Relaxed structures from a DFT study of As on O's site in Al2O3 (R-3c)

They can include metastable forms and reference structures, such as a clean host or a free molecule. Learned potentials proposed many of the starting structures, and made any amorphous part.

A periodic cell (Al76AsO113, net moment 1 μB), relaxed in HSE06:
190
Lattice="4.7596 10.9917 -4.3321 7.1393 -9.6178 -4.3321 -11.8989 -1.374 -4.3321" pbc="T T T"
Al -0.01 -0.026 -11.046
Al -0.01 -2.762 -10.585
Al -2.377 1.362 -10.565
Al 2.365 1.365 -10.563
O -3.092 -5.424 -9.753
O -3.113 -2.88 -9.76
O 6.196 0.037 -9.756
O -3.105 5.376 -9.752
O -0.923 -4.138 -9.746
O 1.637 -2.86 -9.74
O -0.734 -1.276 -9.739
O 4.012 -1.254 -9.749
O -3.304 -0.012 -9.74
O 1.447 -0.009 -9.723
O -0.734 1.249 -9.722
O 4.017 1.261 -9.735
O -3.104 2.853 -9.741
O 1.648 2.857 -9.737
O -0.921 4.116 -9.747
Al -4.769 -5.533 -8.915
Al 0.012 -5.492 -8.89
Al -2.383 -1.395 -8.91
Al 2.364 -1.376 -8.894
Al 7.15 -1.261 -8.921
Al -4.744 2.734 -8.905
Al -0.001 2.743 -8.896
Al 4.755 2.749 -8.906
Al -2.375 6.866 -8.927
Al -4.738 -8.269 -8.352
Al -2.381 -4.134 -8.437
Al 2.365 -4.109 -8.421
Al -4.747 -0.015 -8.428
Al -0.007 0.004 -8.405
Al 4.731 0.009 -8.42
Al 9.531 -0.01 -8.416
Al -2.377 4.125 -8.424
Al 2.384 4.124 -8.429
Al -4.77 8.221 -8.42
O -4.03 -6.765 -7.564
O 0.726 -6.762 -7.571
O -6.219 -5.504 -7.577
O -1.459 -5.506 -7.582
O 3.256 -5.495 -7.58
O -4.033 -4.249 -7.599
O 0.719 -4.234 -7.58
O 5.335 -4.17 -7.628
O -6.41 -2.651 -7.593
O -1.654 -2.644 -7.589
O 3.069 -2.615 -7.575
O 7.85 -2.542 -7.626
O -3.833 -1.387 -7.592
O 0.904 -1.367 -7.566
O 5.662 -1.358 -7.586
O 10.44 -1.392 -7.582
O -6.384 -0.143 -7.581
O -1.655 -0.116 -7.571
O 3.092 -0.104 -7.569
O 7.865 -0.076 -7.593
O -4.022 1.475 -7.587
O 0.722 1.491 -7.563
O 5.482 1.486 -7.58
O 10.231 1.461 -7.55
O -6.188 2.737 -7.583
O -1.459 2.745 -7.585
O 8.051 2.748 -7.569
O 3.301 2.752 -7.577
O -4.022 4.009 -7.579
O 0.729 4.008 -7.597
O 5.493 4.005 -7.589
O -6.388 5.613 -7.583
O -1.651 5.632 -7.612
O 3.125 5.617 -7.614
O -3.844 6.864 -7.587
O 0.917 6.892 -7.637
O -6.419 8.119 -7.574
O -1.672 8.15 -7.609
O -4.041 9.708 -7.568
O -3.844 -9.652 -7.524
O -6.411 -8.389 -7.549
O -1.639 -8.374 -7.549
Al -4.756 -2.761 -6.759
Al 9.519 -2.793 -6.77
Al 0.021 5.511 -6.808
Al 4.77 5.497 -6.759
Al -7.138 -6.883 -6.738
Al -2.374 -6.879 -6.732
Al 2.366 -6.875 -6.735
Al -0.009 -2.749 -6.74
Al 4.706 -2.715 -6.726
Al -7.074 1.335 -6.738
Al -2.377 1.376 -6.743
Al 2.374 1.383 -6.722
Al 7.134 1.377 -6.734
Al -4.757 5.491 -6.732
Al -2.39 9.622 -6.74
Al 2.368 -9.603 -6.269
Al -4.76 -5.502 -6.265
Al -0.004 -5.498 -6.255
Al -7.141 -1.39 -6.258
Al -2.381 -1.376 -6.266
Al 7.134 -1.378 -6.266
Al -4.758 2.748 -6.264
Al 4.772 2.731 -6.27
Al -2.42 6.894 -6.299
Al 2.399 6.908 -6.302
Al 7.149 6.861 -6.258
Al 4.712 -5.491 -6.246
Al 2.353 -1.359 -6.247
Al -9.412 2.606 -6.155
Al -0.011 2.777 -6.247
O 4.09 4.239 -5.452
O -0.82 4.296 -5.506
O 1.467 5.567 -5.542
O -0.763 6.888 -5.493
O 4.016 -9.732 -5.415
O 1.638 -8.132 -5.416
O -0.925 -6.872 -5.414
O 3.811 -6.882 -5.394
O -3.11 -5.612 -5.425
O 1.642 -5.606 -5.41
O -5.489 -4.01 -5.437
O -0.734 -4.008 -5.424
O 4.008 -4.005 -5.408
O -8.061 -2.763 -5.425
O 6.21 -2.774 -5.437
O -3.304 -2.746 -5.439
O 1.447 -2.747 -5.412
O -10.241 -1.528 -5.393
O -5.488 -1.494 -5.427
O -0.735 -1.485 -5.413
O 4.017 -1.485 -5.413
O -7.85 0.086 -5.388
O -3.115 0.105 -5.417
O 1.642 0.125 -5.396
O 6.409 0.102 -5.422
O -5.667 1.36 -5.422
O -0.927 1.393 -5.393
O 3.839 1.374 -5.413
O -7.811 2.615 -5.377
O -3.125 2.627 -5.422
O 6.416 2.626 -5.415
O 1.669 2.663 -5.411
O -5.491 4.231 -5.418
O -3.325 5.509 -5.432
O 6.24 5.491 -5.414
O 4.051 6.759 -5.446
O 6.414 8.337 -5.411
O 1.648 8.38 -5.437
O 3.828 9.579 -5.404
O 6.378 -8.27 -5.334
O 6.321 -5.677 -5.323
O -10.434 1.291 -5.289
Al 2.486 4.249 -4.679
Al -2.391 -4.12 -4.599
Al 2.368 -4.122 -4.569
Al -4.773 -0.015 -4.578
Al -0.009 -0.005 -4.561
Al 4.756 -0.003 -4.572
Al -2.428 4.116 -4.581
Al 4.762 8.22 -4.566
Al 4.717 -8.267 -4.528
Al -9.501 -0.052 -4.529
Al -0.243 5.788 -4.216
Al 2.374 -6.868 -4.091
Al -0.006 -2.761 -4.099
Al 4.761 -2.763 -4.089
Al -4.774 -2.74 -4.117
Al -2.428 1.343 -4.106
Al -7.137 1.363 -4.074
Al 2.383 1.399 -4.056
Al 4.826 5.506 -4.095
O 0.929 -4.129 -3.258
O -1.658 -2.85 -3.263
O -4.046 -1.264 -3.26
O -4.065 1.246 -3.253
As 0.715 4.116 -3.251
O 3.208 5.419 -3.289
O 3.11 -5.39 -3.246
O 3.112 -2.87 -3.248
O 0.728 -1.311 -3.235
O -6.226 -0.006 -3.249
O -1.472 -0.016 -3.246
O 3.305 -0.009 -3.244
O 0.713 1.158 -3.2
O -1.803 2.794 -3.199
O 3.207 2.805 -3.207
Al -2.405 -1.369 -2.411
Al 2.395 -1.393 -2.407
Al -0.241 2.45 -2.277
Al 0.022 -0.119 -1.908

A periodic cell (Al76AsO113, charge -1), relaxed in HSE06:
190
Lattice="4.7596 10.9917 -4.3321 7.1393 -9.6178 -4.3321 -11.8989 -1.374 -4.3321" pbc="T T T"
Al -0.005 -0.014 -11.097
Al 0.012 -2.765 -10.612
Al -2.374 1.379 -10.597
Al 2.369 1.371 -10.591
O -3.118 -5.386 -9.757
O -0.912 -4.141 -9.77
O -3.078 -2.875 -9.782
O 1.655 -2.868 -9.754
O -0.705 -1.284 -9.807
O -3.3 0.004 -9.767
O 1.471 -0.016 -9.762
O -0.705 1.271 -9.791
O -3.103 2.872 -9.767
O -0.921 4.123 -9.757
O -3.114 5.385 -9.752
O 4.029 -1.264 -9.743
O 6.187 0.02 -9.713
O 4.003 1.26 -9.727
O 1.649 2.852 -9.749
Al -2.353 -1.362 -8.956
Al -4.765 -5.495 -8.904
Al 0.012 -5.486 -8.913
Al 2.394 -1.391 -8.907
Al 7.137 -1.361 -8.906
Al -4.762 2.749 -8.909
Al 0.003 2.746 -8.921
Al 4.744 2.743 -8.882
Al -2.395 6.868 -8.906
Al -2.384 -4.155 -8.458
Al 0.055 -0.007 -8.471
Al -4.765 -8.244 -8.422
Al 2.4 -4.129 -8.431
Al -4.723 -0.013 -8.389
Al 4.763 0.006 -8.405
Al 9.523 -0.002 -8.44
Al -2.386 4.134 -8.436
Al 2.379 4.106 -8.419
Al -4.765 8.234 -8.432
O -3.835 -1.504 -7.708
O -1.565 -0.139 -7.738
O -4.026 1.554 -7.666
O -3.84 -9.627 -7.591
O -6.411 -8.353 -7.582
O -1.691 -8.35 -7.573
O -4.039 -6.766 -7.579
O 0.698 -6.74 -7.557
O -6.225 -5.5 -7.588
O -1.469 -5.501 -7.577
O -4.038 -4.262 -7.6
O 0.753 -4.253 -7.592
O 5.501 -4.217 -7.581
O -1.562 -2.719 -7.635
O -6.429 -2.648 -7.591
O 3.127 -2.637 -7.586
O 7.87 -2.633 -7.586
O 0.965 -1.387 -7.605
O 5.686 -1.372 -7.578
O 10.448 -1.383 -7.6
O -6.395 -0.12 -7.56
O 3.121 -0.113 -7.573
O 7.87 -0.109 -7.582
O 0.763 1.492 -7.618
O 5.48 1.489 -7.565
O 10.246 1.486 -7.591
O 3.304 2.747 -7.572
O 8.061 2.749 -7.572
O -6.226 2.753 -7.575
O -1.424 2.778 -7.623
O -4.028 4.03 -7.594
O 0.74 4.017 -7.576
O 5.479 4.017 -7.562
O -6.408 5.604 -7.588
O -1.654 5.606 -7.577
O 3.106 5.601 -7.579
O -3.847 6.865 -7.586
O 0.92 6.852 -7.571
O -6.405 8.124 -7.602
O -1.678 8.119 -7.564
O -4.044 9.723 -7.58
O 3.305 -5.467 -7.541
Al -2.264 1.374 -6.868
Al -4.782 -2.771 -6.751
Al 0.107 -2.78 -6.753
Al 9.525 -2.744 -6.758
Al -7.141 -6.871 -6.741
Al -2.401 -6.869 -6.728
Al 2.352 -6.827 -6.692
Al 4.771 -2.742 -6.738
Al -7.144 1.383 -6.734
Al 2.384 1.369 -6.736
Al 7.136 1.377 -6.723
Al -4.756 5.484 -6.741
Al -0.003 5.498 -6.732
Al 4.756 5.499 -6.732
Al -2.412 9.604 -6.706
Al -4.765 -5.503 -6.259
Al -0.02 -5.509 -6.254
Al -2.247 -1.702 -6.332
Al -7.194 -1.397 -6.271
Al 2.401 -1.366 -6.255
Al 7.151 -1.37 -6.257
Al -9.532 2.753 -6.263
Al 0.047 2.777 -6.259
Al -2.379 6.874 -6.263
Al 2.374 6.883 -6.252
Al 7.135 6.867 -6.257
Al 2.377 -9.59 -6.208
Al 4.762 -5.488 -6.241
Al -4.714 2.72 -6.236
Al 4.764 2.749 -6.243
O -3.331 -2.921 -5.461
O -0.614 -1.559 -5.458
O -0.805 1.435 -5.452
O 4.033 -9.726 -5.396
O 1.622 -8.123 -5.356
O 6.416 -8.119 -5.399
O -0.933 -6.879 -5.405
O 3.837 -6.842 -5.372
O -3.115 -5.644 -5.409
O 1.635 -5.606 -5.4
O 6.416 -5.599 -5.408
O -5.517 -4.05 -5.415
O -0.722 -4.032 -5.412
O 4.044 -4.005 -5.405
O -8.1 -2.768 -5.421
O 1.511 -2.779 -5.433
O 6.223 -2.744 -5.418
O -5.628 -1.593 -5.371
O -10.257 -1.494 -5.418
O 4.041 -1.483 -5.417
As -3.184 -0.021 -5.415
O -7.9 0.108 -5.416
O 1.661 0.112 -5.418
O 6.409 0.113 -5.427
O -10.444 1.377 -5.413
O -5.803 1.434 -5.376
O 3.846 1.372 -5.404
O 6.405 2.634 -5.419
O -7.918 2.663 -5.4
O 1.689 2.651 -5.422
O -3.105 2.765 -5.379
O -5.48 4.231 -5.417
O 4.034 4.238 -5.41
O -0.708 4.258 -5.414
O -3.298 5.527 -5.407
O 1.467 5.503 -5.409
O 6.214 5.498 -5.416
O -0.727 6.77 -5.416
O 4.028 6.756 -5.425
O 6.398 8.345 -5.425
O 1.653 8.354 -5.404
O 3.835 9.609 -5.413
Al 4.758 -8.236 -4.567
Al -2.38 -4.175 -4.557
Al 2.392 -4.133 -4.566
Al -9.54 -0.012 -4.575
Al -0.037 0.023 -4.597
Al 4.776 0.002 -4.575
Al 2.391 4.128 -4.57
Al -2.363 4.171 -4.57
Al 4.753 8.242 -4.586
Al -5.111 -0.047 -4.501
Al 2.369 -6.878 -4.067
Al -4.774 -2.777 -4.08
Al 0.008 -2.751 -4.1
Al 4.755 -2.752 -4.096
Al -7.227 1.443 -4.081
Al 2.378 1.373 -4.093
Al 0.013 5.506 -4.093
Al 4.766 5.491 -4.087
Al -2.433 1.472 -3.962
O 0.919 -4.123 -3.251
O -1.668 -2.851 -3.27
O 3.106 -2.866 -3.251
O 0.733 -1.27 -3.262
O 3.297 -0.007 -3.251
O 3.107 5.386 -3.257
O 3.1 -5.382 -3.242
O -6.335 0.035 -3.198
O -1.4 0.038 -3.165
O 0.751 1.273 -3.239
O -1.635 2.903 -3.209
O 3.111 2.862 -3.246
O 0.927 4.125 -3.249
O -4.146 -1.326 -3.123
O -4.094 1.322 -3.093
Al 2.359 -1.387 -2.417
Al -2.41 -1.349 -2.442
Al 0.017 2.747 -2.396
Al -0.003 -0.003 -1.922
